formula & system & functional & remark & result \\
\hline
α-cristobalite SiO$_2$ cut along the (101) plane and hydroxylated to 4.9 Q³ Si–OH groups per nm² & etch step (*O)3Si(OH) + H2O(g) → (*O)2Si(OH)2 + *OH (H2O breaking the Si-O back bond, with a neighbouring group of the surface as the proton's relay), 1.63 nm² cell & RPBE//r2SCAN+rVV10 & r2SCAN+rVV10 missed its lab check on barriers; a higher saddle may lie on the way; a lower path may exist & forward barrier from the adsorbed state 2.70 eV; transition-state energy relative to the separated reactants 2.30 eV; backward activation energy E$_a$,b 1.32 eV \\
bare Mo(110) surface & reaction Mo(C6H6)2 → C12H11Mo* + H* (by C-H scission) at a full inhibitor layer of (dimethylamino)trimethylsilane (bound by SiMe3(NMe2) → SiC5H14N* + ½ H2; 2.0 per nm²), 1.54 nm² cell & r2SCAN+rVV10 & not checked against measurements; an unconfirmed saddle; the inhibitors move aside, over an unknown barrier & activation energy E$_a$ referenced to the adsorbed state 1.03 eV \\
W(110) with 0.9 Cl per nm² on its terrace & etch step *WOCl2 + *Cl → WOCl3(g) (the W is an adatom, and takes Cl from the terrace), 1.13 nm² cell & RPBE//r2SCAN+rVV10 & not checked against measurements; a higher saddle may lie on the way & activation energy 1.19 eV; reverse barrier from the adsorbed products 0.09 eV \\
clean Ge(001)-2×1, with its top layer of Si & reaction SiH4(g) → SiH3* + H* (dissociative adsorption) at the two atoms of one dimer (bare Si and bare Si), 2.56 nm² cell & HSE06-D3(BJ)//r2SCAN+rVV10 & r2SCAN+rVV10 missed its lab check on barriers & E$_a$ (relative to the adsorbed state) 0.21 eV; transition-state energy relative to the separated reactants -0.25 eV; ΔE‡_rev 2.02 eV; overall activation energy, largest rise from any state to a later one 0.21 eV \\
clean Si(001) 2×1 & reaction C (adatom) + Si (top layer) → C (top layer) + Si (adatom) (an adatom's exchange into the top layer), 2.36 nm² cell & HSE06-D3(BJ)//r2SCAN+rVV10 & not checked against measurements & activation energy 0.95 eV; ΔE‡_rev 1.52 eV \\
clean TiN(100) & reaction Mo(C6H6)2 → C12H11Mo* + H* (by C-H scission, on the surface's metal atoms) at a full inhibitor layer of bis(dimethylamino)dimethylsilane (bound by SiMe2(NMe2)2 → SiC4H12N* + C2H6N*; 1.1 per nm²), 1.78 nm² cell & rev-vdW-DF2//r2SCAN+rVV10 & not checked against measurements; from a constrained structure, not a true saddle; its electronic state is in doubt & activation energy E$_a$ referenced to the adsorbed state 2.07 eV \\
H-covered diamond(111) & reaction H* + H* → H2(g) (recombinative desorption) at two neighbouring top atoms (C-H and C-H), 0.88 nm² cell & rev-vdW-DF2//r2SCAN+rVV10 & r2SCAN+rVV10 missed its lab check on barriers; a spin crossing wasn't calculated; its electronic state is in doubt & activation energy 4.04 eV; overall ΔE‡ including the desorption step (greatest rise from any state to any that follows it) 4.25 eV \\
amorphous HfO2 with 6.7 OH per nm² & reaction O-H* + Hf(NMe2)4 → O-Hf(NMe2)3* + HNMe2 (first ligand exchange), 1.19 nm² cell & RPBE//r2SCAN+rVV10 & r2SCAN+rVV10 missed its lab check on barriers; a barrierless path may exist; a lower path may exist; one patch of a glass that a learned potential made & E$_a$ (relative to the adsorbed state) 0.42 eV; transition-state energy relative to the separated reactants 0.34 eV; reverse barrier from the adsorbed products 0.73 eV; E$_a$,overall incl. desorption (largest energy increase from any state to a later one) 0.42 eV \\
hydroxylated monoclinic ZrO2(001), with 7.5 bridging OH per nm² & etch step *Zr + *OH + HBr(g) → *Zr-Br + H2O(g) (HBr turning OH into H2O), 1.07 nm² cell & r2SCAN+rVV10 & not checked against measurements; no saddle was found & barrier height above the first point on the reaction path 0.00 eV; effective activation energy E$_a$,eff (largest rise from any state to any subsequent state, desorption included) 1.28 eV \\
δ-phase ZnCl$_2$(100) & ligand transfer Cl* + HCOOH → HCOO* + HCl, which hands HCOO to a top Zn atom (originally bonded to 4 Cl), 1.82 nm² cell & rev-vdW-DF2//r2SCAN+rVV10 & r2SCAN+rVV10 missed its lab check on barriers; a lower path may exist & activation energy E$_a$, referenced to the adsorbed state 1.09 eV; transition-state energy relative to the separated reactants 0.73 eV; reverse barrier from the adsorbed products 0.71 eV; E$_a$,overall (largest rise from any state to a later one, incl. desorption) 1.09 eV \\
(2×1)-reconstructed Si(100) carrying one H on every dimer atom & etch step (*Si)2(*SiH)SiF + HF(g) → (*Si)2SiF2 + *SiH2 (HF breaking the Si-Si dimer bond; biaxially strained by -2%), 1.14 nm² cell & ωB97M-V//r2SCAN+rVV10 with a CCSD(T) cluster correction & r2SCAN+rVV10 missed its lab check on barriers & activation energy E$_a$, referenced to the adsorbed state 1.75 eV; transition-state energy relative to the separated reactants 1.41 eV; activation barrier in the reverse direction 2.90 eV \\
(111)-oriented germanium in which every top surface atom carries one H atom & etch step (*Ge)3GeH + H2O(g) + H2O(g) → (*Ge)2GeH(OH) + *GeH + H2O(g) (H2O breaking the Ge-Ge back bond, with a second H2O as the proton's relay), 1.25 nm² cell & r2SCAN+rVV10 & this method missed its lab check on barriers & forward barrier from the adsorbed state 2.55 eV; transition-state energy relative to the separated reactants 2.01 eV; reverse barrier from the adsorbed products 1.39 eV; effective activation energy E$_a$,eff (largest rise from any state to any subsequent state, desorption included) 2.55 eV \\